DFT results

| Compound | Symmetry | Functional | Result |
|---|---|---|---|
| NH4La(C2O4)2 | P21/c | r²SCAN+rVV10 | nitrogen 2p occupation number per atom 4.2; occupied N 2p band centre relative to the VBM -7.10 eV; hydrogen 1s occupation number per atom 0.5; occupied H 1s band centre relative to the VBM -7.21 eV; lanthanum 5d occupation number per atom 1.1; occupied La 5d band centre relative to the VBM -3.83 eV |
| C10H14Cl2N10O | P2/c | r²SCAN+rVV10 | electron effective mass m_e* along the a direction 2.6 m_0; electron m* (∥ b) 6.3 m_0 |